Computed values

According to a mean-field microkinetic model on RPBE//rev-vdW-DF2 (worse than guessing on published processes), thermal atomic layer deposition of Ir on Ir(211) from Ir(CH2CHCH2)3 and H2O, with Ir(CH2CHCH2)3 dosed first (doses: 10 Pa for 2 s then 100 Pa for 10 s, with 5 s purges) (remark: this model missed its lab check; every site acts as a step edge in the model; the precursor already loosens a ligand as it lands; the model has no sink for the precursor's carbon, so any that stays limits growth; no growth of Ir, with solid C favoured; that may be false, as this functional puts deposition too far uphill) has a net growth per cycle (GPC) of Ir at 100 °C of 0.00 atoms/nm² and a net growth per cycle (GPC) of Ir at 200 °C of 0.019 atoms/nm².